{"compound": "the reaction CH* → C* + H* on N/Ti-terminated TiN(100)", "method": "RPBE//rev-vdW-DF2", "remark": "not checked against measurements", "ΔEr (each adsorbed species calculated separately) [eV]": 1.02}
{"compound": "the reaction CHCOH* → CCOH* + H* on Ru(10-15)", "method": "RPBE//rev-vdW-DF2", "activation energy (Ea) relative to the adsorbed reactant state [eV]": 0.19, "transition-state energy referenced to the vapour-phase reactant [eV]": -2.68}
{"compound": "a-Ga-Zn-O (cation ratio Ga:Zn = 1:1)", "system": "O atom (bonded to 1 Ga and 3 Zn; 3.73 Å from the defect) at interstitial H (charge -1; as H on metal; nearest metals Zn at 1.7 Å, Zn at 1.8 Å, Ga at 2.5 Å, Zn at 3.1 Å and Ga at 3.3 Å)", "method": "HSE06 on r2SCAN geometries", "remark": "such values missed their lab check; a learned potential made the glass; usually not the lowest form at this charge", "C_Q (e²qQ/h) of ¹⁷O [MHz]": 2.84}
{"compound": "methyl-terminated amorphous SiO2 with residual OH (2.8 Si-CH3 and 1.4 OH per nm²), a model of SiOCH", "system": "reaction O-[C4H12NSi]* + Ru(acac)3 → O-Ru(acac)2* + [C4H12NSi]acac (Ru(acac)3 = tris(acetylacetonato)ruthenium) at a full inhibitor layer of bis(dimethylamino)dimethylsilane (bound by SiMe2(NMe2)2 + H* → SiC4H12N* + C2H7N; 0.7 per nm²), 1.45 nm² surface unit cell", "method": "rev-vdW-DF2//r2SCAN+rVV10", "remark": "not checked against measurements; one patch of a glass that a learned potential made; the slab may have a lower form", "reaction energy to the adsorbed products, relative to the separated reactants [eV]": 0.19, "reaction energy between isolated reactants and isolated products [eV]": 1.82}
{"compound": "the reaction CH3C(CH3)NC(CH3)NC(CH2)CH2* → CH3C(CH2)NC(CH3)NC(CH2)CH2* + H* on Cu(111)", "method": "r2SCAN+rVV10//rev-vdW-DF2", "remark": "the same calculation in rev-vdW-DF2 missed its lab check", "activation energy (Ea) relative to the adsorbed reactant state [eV]": 0.59}
{"compound": "CH3C(CH)N adsorbate on the Si termination of hexagonal MoSi2(10-11)", "method": "optB88-vdW//rev-vdW-DF2", "remark": "the same calculation in rev-vdW-DF2 missed its lab check", "E_form (ref. CH4(g), NH3(g), H2(g)) [eV]": 2.13}
{"compound": "amorphous HfO2 surface with an OH density of 6.7 nm⁻²", "system": "reaction [C4H9S]* + HfCp2Me2 → Me* + [C4H9S]Hf(C5H5)2Me (HfCp2Me2 = bis(cyclopentadienyl)dimethylhafnium) at a full inhibitor layer of butanethiol (bound by BuSH + OH* → C4H9S* + H2O; 3.3 per nm²), 10 Pa gas pressure, 1.19 nm² cell", "method": "transition-state theory on optB88-vdW//r2SCAN+rVV10", "remark": "not checked against measurements; an unconfirmed saddle; one patch of a glass that a learned potential made; the separated products may be too high; with estimated vibrations", "log10(net TOF / s⁻¹) at 150 °C, without competing reactions": -7.8, "log10(net TOF / s⁻¹) at 250 °C, without competing reactions": -6.9, "log10(net TOF / s⁻¹) at 350 °C, without competing reactions": -6.2}
{"compound": "ScRuSi", "space_group": "Pnma", "method": "HSE06", "remark": "not checked against measurements", "product of bulk resistivity and electron mean free path for current along a, with constant mean free path [×10⁻¹⁶ Ω m²]": 25.5, "(ρ₀λ)_b, constant mean free path [×10⁻¹⁶ Ω m²]": 10.1, "ρ₀λ product along c (constant mean free path approximation) [×10⁻¹⁶ Ω m²]": 13.1, "directionally averaged resistivity–mean free path product, constant-λ approximation [×10⁻¹⁶ Ω m²]": 14.0}
{"compound": "Ta(CH3O)5 adsorbed on the (10-12) facet of TaSi2 with Si as the terminating layer", "method": "r2SCAN+rVV10//rev-vdW-DF2", "remark": "the same calculation in rev-vdW-DF2 missed its lab check on binding energies", "harmonic Gibbs free energy of adsorption at 10 Pa and 200 °C [eV]": -0.29, "harmonic Gibbs free energy of adsorption at 10 Pa and 300 °C [eV]": 0.07, "harmonic Gibbs free energy of adsorption at 10 Pa and 400 °C [eV]": 0.42}
{"compound": "rearranged NH2/NH-terminated amorphous Si3N4 after adsorption of 3.4 HF/nm²", "system": "surface unit cell of 1.16 nm²", "method": "r2SCAN+rVV10", "remark": "a rebuilt layer, which a real surface needn't reach; one patch of a glass that a learned potential made", "avg. Bader partial charge prior to modification, surface N binding 1 added H [e]": -2.12, "final-state mean Bader charge of surface nitrogen bonded to 1 added H [e]": -1.71, "average initial length of the N–Si back bonds left unbroken by the modification, for surface N atoms that bond to 1 added H [Å]": 1.742, "avg. N-Si back bond length, modified surface, intact bonds, surface N with 1 added H [Å]": 1.731}
{"compound": "the gas-phase reaction [LaMe3]2 → 2 LaMe3", "method": "a collision-limit estimate on CCSD(T)//PBE0-D3(BJ)", "remark": "not checked against measurements", "log10 of an upper bound on the high-pressure rate constant in s⁻¹ at 200 °C": -6.2, "log10 of an upper bound on the high-pressure rate constant in s⁻¹ at 300 °C": -1.9, "log10 of an upper bound on the high-pressure rate constant in s⁻¹ at 400 °C": 1.2}
{"compound": "isolated neutral Be–Mg diatomic system", "system": "lowest electronic state found, classical scattering, repulsive part of the potential, vs. center-of-mass energy", "method": "scalar-relativistic Hartree-Fock", "remark": "not checked against measurements", "σMT(E = 100 eV) [Å²]": 1.48, "σMT(E = 300 eV) [Å²]": 0.705, "σMT(E = 1000 eV) [Å²]": 0.246, "σMT(E = 3000 eV) [Å²]": 0.0764}